DFT results

* Rb2FeGaSe4 (Fddd): r²SCAN+rVV10 volume 30.4 Å³/atom
* orthorhombic F₅K₂Ti (Pnma, No. 62): r²SCAN+U mean atoms-in-molecules (AIM) charge on K 0.90 e, mean atoms-in-molecules (AIM) charge on Ti 2.19 e, mean atoms-in-molecules (AIM) charge on F -0.80 e
* MgPd6Ga (Cmmm): DFT (r2SCAN) C44 48.0 GPa, C55 84.0 GPa, C66 76.8 GPa
* rhombohedral CoIn₂O₆Sn (R3, No. 146): r²SCAN+U C11 296 GPa, C12 156 GPa, C13 111 GPa, C33 226 GPa, C44 62.1 GPa, C14 11.2 GPa
* tetragonal Pd₆TiY (P4/mmm, No. 123): DFT (r2SCAN) zz component of the Y electric-field-gradient tensor in its principal axis system 0.75 ×10²¹ V/m², electric field gradient asymmetry η at the yttrium nucleus 0.00, zz component of the Ti electric-field-gradient tensor in its principal axis system -0.61 ×10²¹ V/m², electric field gradient asymmetry η at the titanium nucleus 0.00, abs(CQ) for Ti 3.66 MHz, position of the highest-frequency peak in the titanium NQR spectrum 0.784 MHz
* monoclinic CTe₅V₄ (C2/m, No. 12): r²SCAN+rVV10 per-atom electron population of the occupied Te(5p) states 4.3, barycentre of the filled part of the Te 5p band referenced to the Fermi energy -3.15 eV
* U3Pt4Ga2 (C2/m): DFT (r2SCAN) ρλ along the worst axis 56.6 ×10⁻¹⁶ Ω m²
* trigonal CaCl₆NaV (P3̄1c, No. 163): r²SCAN+U+rVV10 shifted to the HSE06 gap static refractive index n(0) 1.75, electronic part of the relative permittivity (εel) 3.07, n at 589 nm 1.79, optical anisotropy Δn in the long-wavelength limit 0.017, birefringence at 589 nm 0.015, νd 25
* K7BaLu2B15O30 (R32): hybrid DFT (HSE06) computed smallest valence-to-conduction band separation at the same k-point 6.18 eV, computed energy gap including spin-orbit interaction 6.14 eV, computed min. direct gap (incl. SOC) 6.14 eV
* Ti2Mo4Al3C3 (C2/c): DFT (r2SCAN) DOS(EF) 0.43 per eV per atom
* triclinic C₃₀H₁₄CuF₈O₄ (P1̄, No. 2): r²SCAN+rVV10 shortest H–C bond length 1.08 angstrom, shortest C–O bond length 1.27 angstrom, shortest C–F bond length 1.34 angstrom, nearest-neighbour C–C distance 1.38 angstrom, shortest Cu–O bond length 1.90 angstrom
* orthorhombic Ga₅In (Cmmm, No. 65): DFT (r2SCAN) real part of the dielectric constant at a wavelength of 633 nm -56, imaginary part of the dielectric constant at a wavelength of 633 nm 22
* C14H17ClN2O3 (P-1): r²SCAN + SOC valence-band spin splitting 0.00 meV, valence-band spin-splitting constant 0.00 eV Å, spin-orbit-induced spin splitting in the conduction band 0.00 meV, CB spin-splitting coefficient α 0.00 eV Å
* Ba2RhO5 (Pnma): DFT (r2SCAN) volume 14.9 Å³/atom
* tetragonal InSiZr₄ (P4/mcc, No. 124): DFT (r2SCAN) unscreened plasma energy of the conduction electrons 3.12 eV, smallest principal value of unscreened ħω_p 2.87 eV, energy of the lowest-lying plasmon 16.05 eV, plasmonic quality factor −ε1/ε2 at 633 nm 0.12, percentage of solar radiation absorbed by an opaque slab 43 %, T_vis of a 10 nm film 28 %
* tetragonal manganese distannide (I4/mcm, No. 140): DFT (r2SCAN) modulus of the Mn atomic spin moment with SO coupling 3.59 Bohr magnetons
* La2Ru2I (P63/mmc): r²SCAN+rVV10 abs(CQ) for Ru 56.1 MHz, position of the highest-frequency peak in the ruthenium NQR spectrum 16.8 MHz, zz component of the I electric-field-gradient tensor in its principal axis system 6.57 ×10²¹ V/m², electric field gradient asymmetry η at the iodine nucleus 0.00, abs(CQ) for I 109 MHz, position of the highest-frequency peak in the iodine NQR spectrum 32.8 MHz
* trigonal MoSe₃TeW (P3m1, No. 156): r²SCAN+rVV10 shifted to the HSE06 gap static refractive index n(0) 3.68, electronic part of the relative permittivity (εel) 13.6, n at 589 nm 4.30, optical anisotropy Δn in the long-wavelength limit 0.767, birefringence at 589 nm 1.049, direct absorption onset at α = 1 μm⁻¹ 1.42 eV
* monoclinic Cl₈KPb₂Tl (P2/m, No. 10): r²SCAN+rVV10 shifted to the HSE06 gap refractive index at 589 nm for light polarized at 42° to a 2.03, refractive index n along [010] at λ = 589 nm 2.07, principal index of refraction at λ = 589 nm with vibration direction 43° from c 2.18
* orthorhombic Al₉La₃Pt₂ (Immm, No. 71): DFT (r2SCAN) volume 20.4 Å³/atom
* monoclinic N₃NbSr₂ (C2/c, No. 15): DFT (r2SCAN) K/μ 1.92, longitudinal speed of sound 5.22 km/s, shear sound velocity 2.90 km/s, average acoustic velocity 3.23 km/s, Debye characteristic temperature 369 K, minimum lattice thermal conductivity 0.90 W m-1 K-1
* tetragonal FeK₂O₇P₂ (P4̄2₁m, No. 113): hybrid DFT (HSE06) magnitude of the largest Fe magnetic moment within atomic spheres 3.39 Bohr magnetons
* monoclinic FH₃KO₃P (P2₁/c, No. 14): DFT (r2SCAN) mean Bader atomic volume of potassium 20.1 Å3, mean Bader atomic volume of hydrogen 4.2 Å3, mean Bader atomic volume of phosphorus 3.8 Å3, mean Bader atomic volume of oxygen 18.3 Å3, mean Bader atomic volume of fluorine 18.6 Å3
* monoclinic As₃PS₂Sc₆ (C2/m, No. 12): DFT (r2SCAN) interband imaginary permittivity ε″ at 3 eV 9.9, interband imaginary permittivity ε″ at 5 eV 8.3
* MnInBr2F (P4/mmm): r²SCAN+U+rVV10 me* (DOS) 0.24 m₀, effective density of states at the conduction band edge at 300 K 3e+18 cm^-3, E(next same-spin CB) − E(lowest CB) 1.30 eV, hole effective mass 0.38 m₀, effective hole mass for density of states calculations 0.37 m₀, hole effective density of states (Nv) at 300 K 5.6e+18 cm^-3
* Na2PtCl2F4 (C2/m): r²SCAN shifted to the HSE06 gap direct absorption onset at α = 1 μm⁻¹ 3.79 eV, computed E_onset − Eg 0.10 eV, direct absorption onset at α = 10 μm⁻¹ 4.11 eV, α at 589 nm (direct transitions only) 0.00 per μm, theoretical maximum power conversion efficiency of a 0.5 μm thick solar cell from direct absorption 0.3 %
* hexagonal AuC₂SbSc₄ (P6̄m2, No. 187): DFT (r2SCAN) net spin magnetic moment including spin–orbit interaction 0.73 μB per formula unit
* triclinic Fe₉O₂₄Ti₇ (P1, No. 1): r²SCAN+U shifted to the HSE06 gap 589 nm refractive index along an indicatrix axis inclined at 33° to b 2.45, refractive index at 589 nm for light polarized at 20° to a 2.59, principal index of refraction at λ = 589 nm with vibration direction 43° from c 2.62
* rhombohedral Ir₃La (R3̄m, No. 166): DFT (r2SCAN) interband imaginary permittivity ε″ at 0.5 eV 98, interband imaginary permittivity ε″ at 0.75 eV 60, interband imaginary permittivity ε″ at 1 eV 49, interband imaginary permittivity ε″ at 1.25 eV 43, interband imaginary permittivity ε″ at 1.5 eV 46, interband imaginary permittivity ε″ at 2 eV 31
* monoclinic CdNa₂S₄Th (P2/m, No. 10): DFT (r2SCAN) VBM-referenced center of mass of the occupied S 3p partial DOS -1.66 eV
* monoclinic AsBi₂NSr₆ (P2₁/c, No. 14): r²SCAN + SOC valence-band spin splitting 0.00 meV, valence-band spin-splitting constant 0.00 eV Å, spin-orbit-induced spin splitting in the conduction band 0.00 meV, CB spin-splitting coefficient α 0.00 eV Å
* orthorhombic Cu₃Y (Pmmn, No. 59): DFT (r2SCAN) interband imaginary permittivity ε″ at 0.5 eV 74, interband imaginary permittivity ε″ at 0.75 eV 66, interband imaginary permittivity ε″ at 1 eV 42, interband imaginary permittivity ε″ at 1.25 eV 29, interband imaginary permittivity ε″ at 1.5 eV 21, interband imaginary permittivity ε″ at 2 eV 10